DFT results

GGA-PBEsol gives a neutral Ta-on-Al antisite (next to 8 Al and 4 Ta) in TiTaRuAl5 [P4/mmm] (32-atom cell) a mean density of states in a window of roughly ±0.4 eV centred on E_F of 0.645 states/eV per atom.
TM predicts that NbV4Pt5 [P4/mmm] has a mean density of states in a window of roughly ±0.4 eV centred on E_F of 0.793 states/eV per atom.